Calculated properties

Task: estimate the DFT (PBEsol) result for Pd$_4$Te(001) surface in P$\bar{4}$2$_1$c, no. 114 (5.7 Å thin film).
Answer: electron work function 4.8 eV

Q: What does DFT (PBEsol) give for a (10-10) film of RuCoCu (about 9 Å thick, with Pt for the outermost Cu)?
A: The electron work function is 5.0 eV.

Q: What does DFT (PBEsol) give for a (100)-oriented film of ScIn$_4$N$_5$ (≈7-Å-thick layer, film plane {310} in the underlying cubic frame)?
A: The electron work function is 4.5 eV.

Q: What does r2SCAN meta-GGA give for a (110) film of Sc2HfCu (about 9 Å thick (on the ordered crystal's own axes))?
A: The electron work function is 3.3 eV.

Task: estimate the DFT-LDA result for the (001) surface of MgV4S8 in F-43m (4.9 Å film).
Answer: electron work function 5.4 eV

Q: What does r2SCAN meta-GGA give for Nb$_5$Pd$_4$Au(101) surface in P4/mmm, no. 123 (11.1 Å thin film)?
A: The electron work function is 4.2 eV.

Task: estimate the r2SCAN meta-GGA result for a freestanding sheet of NbMoS$_2$Se$_2$ in C2/m, no. 12 (layer count 2).
Answer: electron work function 6.0 eV

Task: estimate the HSE06 hybrid DFT result for LaAuAs(11$\bar{2}$0) surface in P3m1, no. 156 (6.6 Å thin film).
Answer: electron work function 3.5 eV

Task: estimate the r2SCAN+D3(BJ) result for a freestanding sheet of TaWS$_3$Se in Cm, no. 8 (1L) (remark: doubtful).
Answer: electron work function 6.0 eV

Task: estimate the r2SCAN+SOC result for the (100) surface of Cu7GaSi2 in I4/mmm (4.0 Å film) (remark: doubtful).
Answer: electron work function 4.6 eV

Task: estimate the r2SCAN meta-GGA result for the (101) surface of Ti3Nb2Ru5 in P4/mmm (9.0 Å film).
Answer: electron work function 4.0 eV

Task: estimate the rev-vdW-DF2 result for the (110) surface of Rh2Pt in I4/mmm (9.5 Å film).
Answer: electron work function 5.6 eV

Task: estimate the DFT (PBEsol) result for the (10-10) surface of Hf2V3Fe in P63/mmc (13.3 Å film).
Answer: electron work function 3.8 eV

Task: estimate the r2SCAN meta-GGA result for $\mathrm{Br_{Se}}$ in a sheet of WMoS$_3$Se (1 of 6 replaced) (remark: doubtful).
Answer: electron work function 3.9 eV

Task: estimate the DFT (PBEsol) result for the (010) facet of AgSbTe$_2$ (silver antimony telluride) in C2/m, no. 12 (8.6 Å thin film).
Answer: electron work function 4.4 eV

Q: What does r2SCAN+rVV10 give for La$_6$PtZn$_5$(100) surface in Cmmm, no. 65 (7.8 Å thin film)?
A: The electron work function is 3.2 eV.

Q: What does HSE06 hybrid DFT give for Pd$_2$Ag$_2$Al(110) surface in I4/mmm, no. 139 (4.1 Å thin film)?
A: The electron work function is 4.5 eV.

Task: estimate the MGGAC result for a (100)-oriented film of W$_5$Mo$_4$ (with a thickness of about 9 Å).
Answer: electron work function 4.1 eV

Q: What does DFT (PBEsol) give for YbPdZn(001) surface in Pnma, no. 62 (7.8 Å thin film)?
A: The electron work function is 2.9 eV.

Q: What does DFT (PBEsol) give for TaSn$_2$(010) surface in Fddd, no. 70 (9.8 Å thin film)?
A: The electron work function is 4.0 eV.

Task: estimate the r2SCAN meta-GGA result for the (100) surface of Hf3NbCN2 in I4mm (6.7 Å film).
Answer: electron work function 2.9 eV

Q: What does BEEF-vdW give for a (110) film of ScHfZn2 (about 9 Å thick, with Zr for the outermost Hf)?
A: The electron work function is 4.1 eV.

Task: estimate the DFT (PBEsol) result for the (11-20) surface of FrCrSe2 in R-3m (3.9 Å film).
Answer: electron work function 3.0 eV

Task: estimate the DFT (PBEsol) result for the (11-20) surface of TiNbMo4Ru2 in R-3m (8.8 Å film).
Answer: electron work function 4.7 eV